Calculated properties

MnGa4 (space group Im-3m, no. 229), -3% strain applied along the [111] axis | SevenNet-0 (machine-learned potential) | cell volume per atom 17.5 A^3/atom